DFT results

Task: estimate the r²SCAN on HSE06 geometries result for Ba on the Hf site paired with interstitial F in monoclinic HfO₂ (No. 14) (charge 0, spin 1/2, about C1 symmetry, nucleus: O with 3 Hf at 2.06 to 2.18 Å and 1 Ba at 2.52 Å, 4.79 Å from the atom with the most spin) (remark: a lower, rearranged state exists).
Answer: ¹⁷O nuclear quadrupole coupling e²Qq/h 0.44 MHz and atomic spin population (Voronoi partitioning) 0.022 electrons

Q: What does PBEsol on HSE06 geometries give for La on the Al site paired with Si on the Al site in alpha-Al₂O₃ (No. 167) (charge 0, spin 1/2, about C1 symmetry, nucleus: O with 1 Si at 1.69 Å and 3 Al at 1.89 to 2.10 Å, 1.69 Å from the atom with the most spin) (remark: this charge is never the stable one; the sign means little, as η is near 1)?
A: The ¹⁷O nuclear quadrupole coupling e²Qq/h is -2.84 MHz.